Simulation summary

tetragonal WSi2 (tungsten disilicide) (space group I4/mmm), Ni interstitial by optB86b-vdW on r2SCAN geometries (remark: not checked against measurements; may not be converged with the cell's size) => heat of solution of Ni from bulk nickel 1.63 eV
cyclo[CH2CH2CH2CHCH] adsorbed on Ru(0001) by optB88-vdW//rev-vdW-DF2 (remark: the same calculation in rev-vdW-DF2 missed its lab check on binding energies) => harmonic free energy of adsorption at 10 Pa and 200 °C -0.11 eV, harmonic free energy of adsorption at 10 Pa and 300 °C 0.17 eV, harmonic free energy of adsorption at 10 Pa and 400 °C 0.44 eV
t-ZrO2:Ca (P42/nmc) with 3.12% Ca on the cation sublattice and 1.56% charge-compensating V_O on the O sublattice, film constrained in plane to the (111) net of the polar phase, biaxially strained by -3%, own lowest-energy orientation, alloy modeled by one Zr31CaO63 SQS by GGA-PBEsol (remark: not checked against measurements; the tetragonal cell is distorted, and is tetragonal only on average) => ⟨ε∞⟩ 5.30
aqueous cleavage of the Si-O bond of Si(OSiH3)2(SiH3)-OSiH3 (a cluster model of silicon's native oxide) by water, associative mechanism, in pure water, 3 extra water molecules treated explicitly by PBE0-D3(BJ)/SMD//B3LYP-D4 (remark: this method missed its lab check; the change with temperature is unreliable) => common logarithm of the transition-state theory (TST) rate per bond per second in pure water at 80 °C -2.4, common logarithm of the transition-state theory (TST) rate per bond per second in pure water at 160 °C -1.6
peroxide O-O dimer (self-trapped holes, defect charge +2) in amorphous Ga-Zn-O (5:1 Ga:Zn), on atoms within a few Å of an O site at the top of the valence band, originally bonded to Ga at 1.75 Å, Ga at 1.79 Å, Fermi level at the conduction band minimum, against the perfect film by r²SCAN (remark: a learned potential made the glass; not checked against measurements, and a related check on crystals missed; one site in one model; the holes would rather be in the valence band) => defect formation energy, q = +2 4.38 eV
SiO2 (amorphous, dried, strained exposed Si, 1.4 free OH/nm²), reaction [C6H5N]H* + MoCl5 → [C6H5N]MoCl4* + HCl at a full inhibitor layer of aniline (bound by aniline → C6H6N* + H*; 1.4 per nm²), 1.45 nm² supercell by rev-vdW-DF2//r2SCAN+rVV10 (remark: not checked against measurements; one patch of a glass that a learned potential made; the slab has a lower form) => transition-state energy relative to the separated reactants 0.78 eV, transition-state energy relative to the adsorbed state 1.74 eV, adsorbed-product state energy with respect to the isolated reactants -0.28 eV, ΔEr for non-interacting reactants going to non-interacting products 0.10 eV
gas-phase dissociative ionization e⁻ + GaMe2(StBu) → GaMe2 + StBu⁺ (rearranged) + 2 e⁻ by PBE0-D3(BJ)//ωB97X-D3(BJ) (remark: not checked against measurements) => reaction threshold energy from thermochemistry at 0 K 9.85 eV
dissociative electron capture by gaseous CuH2 to give CuH⁻ and atomic hydrogen by ωB97M-V//ωB97X-D3(BJ) (remark: not checked against measurements; the double hybrid and the other functionals disagree) => reaction threshold energy from thermochemistry at 0 K 0.98 eV
bilayer of WSSe (Se-W-S from the bottom) on WSSe (S-W-Se from the bottom) midway between AbA BaB and AbA CbC stacking, site order: bottom to top, uppercase = anion by r2SCAN+rVV10 (remark: not checked against measurements) => total energy referenced to the AbA BaB-stacked structure 24.05 meV per unit cell, interlayer spacing d (between the facing atomic planes) 3.449 Å
beta-Si3N4 (space group P63/m), O on N's site next to a vacancy of N, charge +1, spin 1/2, on the N site with 3 Si at a mean 1.73 Å and the N site with 3 Si at a mean 1.74 Å, about Cs symmetry, nucleus: Si with 2 N at 1.76 Å, with the most spin by HSE (remark: this charge is never the stable one) => ∫(ρ↑ − ρ↓) dV over the atom's Voronoi cell 0.230 electrons, l = 0 projected spin population in the atom's PAW sphere -0.005 electrons, p-orbital spin population in the atom's PAW sphere 0.081 electrons, d-orbital spin population in the atom's PAW sphere 0.019 electrons
In-Ga-Zn oxide (amorphous, 2:3:1 metal atomic ratio), O atom (bonded to 1 In, 1 Ga and 2 Zn; 3.91 Å from the defect) at an O vacancy holding one H (charge +1; as H on metal; the missing O was bonded to 1 In and 2 Ga; nearest metals Ga at 2.0 Å, In at 2.0 Å, Ga at 2.4 Å, Ga at 3.5 Å and Zn at 3.5 Å) by r²SCAN (remark: not checked against measurements; a learned potential made the glass; without the cell's charged background, about 0.2 eV higher per unit of positive charge; with the core hole its sign may differ) => initial-state O 1s core-level shift (CLS) from the mean O binding energy in the defect-free film 0.23 eV, initial-state O 1s core-level binding energy shift relative to the same atom in the defect-free structure 0.03 eV
a free-standing (-111) film of 2 cation layers cut from monoclinic (P21/c) HfO2, with 4 × (O replaced by 2 F) on each face per 44 Å² cell by r2SCAN+rVV10 (remark: not checked against measurements; it may have no barrier to the lower form; only metastable) => mean bond length of F bound to 3 cations (inside the film) 2.33 Å, mean Bader charge of F bound to 3 cations (inside the film) -0.80 e
adsorbed Al(CH3CH(CH2)CH3)(CH2CHCH2) on the mixed Al–Ni-terminated (110) facet of NiAl by optB88-vdW//rev-vdW-DF2 (remark: the same calculation in rev-vdW-DF2 missed its lab check) => E_form (ref. Al(s), CH4(g), H2(g)) 4.08 eV
Sb–I pair (neutral atoms, isolated), ΔE = E_pair − ΣE_atom, lowest electronic state identified by scalar-relativistic LDA (remark: not checked against measurements) => interatomic potential energy U(r) at r = 1.4 Å 61.22 eV, interatomic potential energy U(r) at r = 1.5 Å 41.43 eV, interatomic potential energy U(r) at r = 1.6 Å 27.60 eV, interatomic potential energy U(r) at r = 1.8 Å 10.94 eV, interatomic potential energy U(r) at r = 2 Å 2.736 eV, interatomic potential energy U(r) at r = 2.2 Å -1.101 eV
C2H6(ads) on Mo(110) by RPBE//rev-vdW-DF2 (remark: the same calculation in rev-vdW-DF2 missed its lab check) => Ead (negative = bound) 0.21 eV, ΔEf [CH4(g)/H2(g) reference] 1.04 eV
Si_2O≡Si dangling bond near the Si(001)/SiO2 interface, 1.2 Å into the Si from interface 1, total charge +1, reaction: Si-H → H in one of that atom's back bonds by r²SCAN (remark: one path at one site in one model; the same calculation in HSE06 missed its lab check) => energy of the transition state relative to the final state 0.04 eV